Calculated properties

P-type conduction in Al(TeO3)F (P21/c) was studied in HSE06 + spin-orbit coupling, where its Seebeck coefficient (1e+18 cm⁻³ doping, 900 K) equals 772 μV K⁻¹, its Seebeck coefficient (1e+19 cm⁻³ doping, 900 K) equals 574 μV K⁻¹, its Seebeck coefficient (1e+20 cm⁻³ doping, 900 K) equals 376 μV K⁻¹ and its Seebeck coefficient (1e+21 cm⁻³ doping, 900 K) equals 187 μV K⁻¹.

Within r2SCAN+U, BiCoO(PO4) (P21/c) is found to have a closest P–O contact distance of 1.54 Å, a closest Co–O contact distance of 2.02 Å and a closest Bi–O contact distance of 2.15 Å.

Within r2SCAN+rVV10, aluminum monotelluride (AlTe) (C2/m) (T/K = 600) is found to have a lattice thermal conductivity along the a axis of 0.96 W/(m K), a lattice thermal conductivity κ_l in the b direction of 5.4 W/(m K) and a c-axis lattice thermal conductivity of 1.2 W/(m K).

Sr2La2MgTi3O12 (P1) was studied in DFT (r2SCAN) (remark: signs depend on the cell's orientation), where its e31 component of the piezoelectric stress tensor equals -0.60 C m⁻², its e32 component of the piezoelectric stress tensor equals 0.58 C m⁻², its e33 component of the piezoelectric stress tensor equals -0.03 C m⁻², its e34 component of the piezoelectric stress tensor equals -0.44 C m⁻², its e35 component of the piezoelectric stress tensor equals -0.32 C m⁻² and its e36 component of the piezoelectric stress tensor equals -0.22 C m⁻².